Co5SiB2 [I4/mcm], (110) surface by r²SCAN -> surface energy 2.48 J/m2
InSbSn3 (71-2) surface [C2/m] by r2SCAN+rVV10 -> surface energy 0.72 J/m2
Co5Si3 (101) surface [I4/mcm] by r²SCAN -> surface energy 1.69 J/m2
defect chalcopyrite zinc gallium selenide (101) surface by r²SCAN -> surface energy 0.48 J/m2
WC-type vanadium nitride (21-30) surface by r²SCAN -> surface energy 3.62 J/m2
Nb7Se12Te4Ti2W (0001) surface [P-6m2], a different cut by r²SCAN -> surface energy 0.59 J/m2
B3Ca4LiN6 (110) surface [Im-3m] by r²SCAN (remark: may be polar) -> surface energy 1.59 J/m2
AgI2In (101) surface [I4/mcm] by r²SCAN -> surface energy 0.11 J/m2
CCrFeMn (310) surface [Pna21] by r²SCAN -> surface energy 2.32 J/m2
Mn7Nb4Zr2 (10-11) surface [R-3m], spin-unpolarized by PBEsol -> surface energy 2.96 J/m2
CuO3Y (111) surface [Pnma] by r2SCAN+U (remark: may be polar) -> surface energy 1.36 J/m2
Ac2O2Se [I4/mmm], (001) surface by r2SCAN+rVV10 (remark: may be polar) -> surface energy 1.95 J/m2
Rb2Au3In [Pmma], (101) surface by r²SCAN -> surface energy 0.39 J/m2
Cs2EuF6Na (100) surface [Fm-3m] by r2SCAN+rVV10 -> surface energy 0.47 J/m2
BeCo2Ti (01-12) surface [R-3m] by r²SCAN -> surface energy 2.56 J/m2
CdGeMnO4 (100) surface [Imma] by r2SCAN+U+rVV10 -> surface energy 1.19 J/m2
ordered Hg0.5Zn0.5S (120) surface [Pna21] by r2SCAN+rVV10 -> surface energy 0.46 J/m2
AlFe3Ti2 (10-12) surface [P63/mmc] by r²SCAN -> surface energy 2.52 J/m2
silver thiogallate (10-11) surface [R-3m] by r²SCAN (remark: perhaps lowered by a distortion) -> surface energy 0.31 J/m2
C2CaCo2Lu (103) surface [P-4m2] by r²SCAN -> surface energy 1.75 J/m2
CoMn (001) surface [Imma] by r²SCAN -> surface energy 2.20 J/m2
AlHfMn8Ti6 (100) surface [Pm-3m] by r²SCAN -> surface energy 1.67 J/m2
Hf3Pd4Sn4V (211) surface [P-43m] by r²SCAN -> surface energy 1.75 J/m2
Li2RuNbO6 [R-3], (0001) surface by r²SCAN -> surface energy 0.31 J/m2